DFT results

According to r2SCAN, Ca3Pd2Ge7 (No. 65) has a closest Pd–Ge contact distance of 2.45 angstrom, a minimum Ge–Ge interatomic distance of 2.53 angstrom and a closest Ca–Ge contact distance of 3.02 angstrom.
According to r2SCAN+rVV10, Ca2MgSb2 (P21/c) has a closest Mg–Sb contact distance of 2.76 angstrom and a closest Ca–Sb contact distance of 3.14 angstrom.
According to r2SCAN, LaAl3Ge (No. 107) has a closest Al–Ge contact distance of 2.59 angstrom, a minimum Al–Al interatomic distance of 2.60 angstrom and a closest La–Ge contact distance of 3.28 angstrom.
At the r2SCAN level, Fe5Ni6Ge (No. 71) shows a closest Fe–Ni contact distance of 2.44 angstrom, a closest Ni–Ge contact distance of 2.47 angstrom and a minimum Fe–Fe interatomic distance of 2.50 angstrom.
At the r2SCAN level, La4Ir2Sn (No. 63) shows a closest La–Ir contact distance of 2.76 angstrom and a closest La–Sn contact distance of 3.24 angstrom.
According to r2SCAN, Gd2Al (Pnma) has a closest Gd–Al contact distance of 3.06 angstrom.
At the r2SCAN+rVV10 level, Y6AsP2Te3 (No. 12) shows a closest Y–P contact distance of 2.80 angstrom, a closest Y–As contact distance of 2.85 angstrom and a closest Y–Te contact distance of 3.10 angstrom.
At the r2SCAN level, Na4(O2)F6 (No. 2) shows a minimum O–O interatomic distance of 1.13 angstrom, a closest O–F contact distance of 2.00 angstrom and a closest Na–F contact distance of 2.26 angstrom.
At the r2SCAN level, Nb4Rh3Ir (Pmmm) shows a closest Nb–Ir contact distance of 2.78 angstrom and a closest Nb–Rh contact distance of 2.78 angstrom.
At the r2SCAN+U+rVV10 level, MnInBr2F (No. 123) shows a closest Mn–F contact distance of 2.00 angstrom, a closest Mn–Br contact distance of 2.73 angstrom and a closest In–Br contact distance of 3.39 angstrom.
At the r2SCAN level, HfWB2 (No. 38) shows a minimum B–B interatomic distance of 1.86 angstrom, a closest W–B contact distance of 2.35 angstrom and a closest Hf–B contact distance of 2.43 angstrom.
According to r2SCAN, KYCu2O4 (No. 123) has a closest Cu–O contact distance of 1.93 angstrom, a closest Y–O contact distance of 2.39 angstrom and a closest K–O contact distance of 2.84 angstrom.
According to r2SCAN, Sr2Ni3IrGe4 (P-4m2) has a closest Ni–Ge contact distance of 2.42 angstrom, a closest Ir–Ge contact distance of 2.47 angstrom and a closest Sr–Ni contact distance of 3.18 angstrom.
At the r2SCAN level, NiPdZnGa (P4mm) shows a closest Ni–Ga contact distance of 2.46 angstrom, a closest Ni–Zn contact distance of 2.52 angstrom and a closest Pd–Ga contact distance of 2.63 angstrom.
According to r2SCAN+rVV10, CsKLiI3 (No. 63) has a closest Li–I contact distance of 2.74 angstrom, a closest K–I contact distance of 3.35 angstrom and a closest Cs–I contact distance of 3.86 angstrom.
According to r2SCAN, RhPt6Cu (No. 123) has a closest Pt–Cu contact distance of 2.73 angstrom, a minimum Pt–Pt interatomic distance of 2.73 angstrom and a closest Rh–Pt contact distance of 2.75 angstrom.